Crystal & Case & Functional & Remark & Adsorption energy before reaction (negative if bound) [eV] & Reaction energy (from the separated reactants to the separated products) [eV] & Reaction energy (from the separated reactants to the adsorbed products, before desorption) [eV] & Desorption energy of the gaseous product [eV] \\
\hline
Si(100)-2×1 fully terminated by H–Si–Si–H dimers & reaction Si-H* + B(OEt)3 → Si-B(OEt)2* + EtOH (ligand exchange on a hydrogen-ended surface), lateral cell size 1.18 nm² & HSE06-D3(BJ)//r²SCAN+rVV10 with a ωB97M-V cluster correction & not checked against measurements & -0.60 & 1.08 & 0.71 & 0.37 \\
α-cristobalite SiO2 cut along the (101) plane and hydroxylated to 4.9 Q³ Si–OH groups per nm² & etch step (*O)SiF2(CH3) + HF(g) → *OH + SiF3(CH3)(g) (HF breaking the last Si-O back bond), 1.63 nm² slab model & RPBE//r²SCAN+rVV10 & not checked against measurements & -0.28 & -0.35 & -0.29 & -0.06 \\
H/Ge(110) & reaction CH3(g) + H* → CH4(g) (abstraction by a radical) at a surface Ge atom, lateral cell area of 1.36 nm² & rev-vdW-DF2//r²SCAN+rVV10 & not checked against measurements & -0.11 & -1.74 & -1.83 & 0.09 \\
β-Si3N4(0001) functionalized with 6.0 NH2 and 6.0 NH per square nanometer & reaction N-ZrCl2(NH2)* + NH3 → N-ZrCl(NH2)2* + HCl (co-reactant's ligand exchange; following N-H* + ZrCl4 → N-ZrCl3* + HCl and then N-ZrCl3* + NH3 → N-ZrCl2(NH2)* + HCl; the grafted Zr is bonded to one N and three NH2 of the surface), lateral cell size 1.50 nm² & HSE06-D3(BJ)//r²SCAN+rVV10 & not checked against measurements & -0.49 & 1.38 & -0.42 & 1.80 \\